Calculated properties

Within PBEsol, a trigonal mercury zinc sulfide HgZn3S4(11-20) slab [P3m1, #156] (5.8 Å thick) is found to have a conduction band minimum below the vacuum level of 3.97 eV. Within HSE06, a (11-20) thin film of lithium cerium copper phosphide LiCeCu2P2 (thickness ≈ 8 Å, La substituted for the outermost Ce) (remark: doubtful) is found to have a conduction band minimum below the vacuum level of 3.11 eV. Within r2SCAN+D3(BJ), the (010) surface of HfSn2SiO8 [Immm] (9.8 Å film) is found to have a conduction band minimum below the vacuum level of 5.22 eV. Within r²SCAN, a rhombohedral Rb-Na-Tl-Bi compound RbNaTlBi(11-20) slab [R3m, #160] (5.3 Å thick) is found to have a conduction band minimum below the vacuum level of 1.61 eV. a monoclinic Pb2 Se1 Te1(010) slab [C2/m, #12] (4.4 Å thick) was studied in r²SCAN, where its conduction band minimum below the vacuum level equals 3.30 eV. Within r2SCAN+D3(BJ)-ATM, a zircon-type lutetium orthovanadate(100) slab (3.5 Å thick) is found to have a conduction band minimum below the vacuum level of 3.59 eV. Within LDA, a (001) slab of orthorhombic Sc2Te3 (scandium(III) telluride) [Fddd, #70] (18.2 Å thick) is found to have a conduction band minimum below the vacuum level of 4.82 eV. a tetragonal H1 I2 K1(100) slab [I4/mcm, #140] (7.9 Å thick) was studied in LDA, where its conduction band minimum below the vacuum level equals 1.87 eV. Within sX-LDA, a (0001) thin film of Ac1 At3 (thickness ≈ 12 Å, Br substituted for the outermost At) is found to have a conduction band minimum below the vacuum level of 3.10 eV. Within MS0, an isolated sheet of monoclinic S1 Se3 Sn1 Zr1 [Pm, #6] (layer number N = 1) (remark: doubtful) is found to have a conduction band minimum below the vacuum level of 5.15 eV. Within HSE06, a monoclinic Au1 Cs1 Se1 Te2(110) slab [C2/c, #15] (11.6 Å thick) is found to have a conduction band minimum below the vacuum level of 3.39 eV. An isolated sheet of rhombohedral GeTe (germanium telluride) [R-3m, #166] (2 layers thick) was studied in MS1, where its conduction band minimum below the vacuum level equals 3.99 eV. Measurements on GeTe (R3m) find an electron affinity of 4.2 eV (2e+20 carriers per cm³, from Al-Al2O3-GeTe junction, tunnelling). a hexagonal strontium bismuth oxide SrBi2O6(10-11) slab [P63/mcm, #193] (8.8 Å thick) was studied in EV93, where its conduction band minimum below the vacuum level equals 5.60 eV. Within rev-vdW-DF2, a monoclinic rubidium silver chloride Rb2AgCl7(100) slab [C2/m, #12] (10.0 Å thick) is found to have a conduction band minimum below the vacuum level of 5.36 eV. Within MS0, the (010) surface of BaV2O6 [C2/m] (5.6 Å film) is found to have a conduction band minimum below the vacuum level of 3.81 eV. a triclinic I2 Pd1 Se1(100) slab [P-1, #2] (12.3 Å thick) was studied in SCAN+rVV10, where its conduction band minimum below the vacuum level equals 5.27 eV. a trigonal calcium lead bromide Ca2PbBr6(10-10) slab [P-31m, #162] (6.3 Å thick) was studied in LDA, where its conduction band minimum below the vacuum level equals 3.20 eV. A tellurium substitutional on selenium (TeSe) (site 1 of 2) in a sheet of Sb2Se3 (antimony selenide) (on 1 of 18 sublattice sites) was studied in PBEsol (remark: doubtful: the result may have an error that comes from the set-up or the analysis), where its conduction band minimum below the vacuum level equals 3.96 eV. The (010) surface of GaAl2As3 [Pmn21] (12.1 Å film) was studied in MS2, where its conduction band minimum below the vacuum level equals 4.15 eV. Within HSE12s, a monoclinic copper cadmium gallium sulfide CuCdGaS3(010) slab [Cm, #8] (3.8 Å thick) is found to have a conduction band minimum below the vacuum level of 3.25 eV. a monoclinic beryllium copper gallium selenide BeCuGaSe3(010) slab [Cm, #8] (3.8 Å thick) was studied in TASK, where its conduction band minimum below the vacuum level equals 2.78 eV. Within PBEsol+D3, a (0001) slab of trigonal BiF3 (bismuth trifluoride) [P-3c1, #165] (7.2 Å thick) is found to have a conduction band minimum below the vacuum level of 3.64 eV. Within r²SCAN, a monoclinic Pb4 Se4 Sn1 Te1(010) slab [Cm, #8] (4.3 Å thick) is found to have a conduction band minimum below the vacuum level of 3.21 eV. a tetragonal strontium lead selenide Sr4PbSe5(100) slab [I4/m, #87] (19.6 Å thick) was studied in r2SCAN+rVV10, where its conduction band minimum below the vacuum level equals 2.21 eV.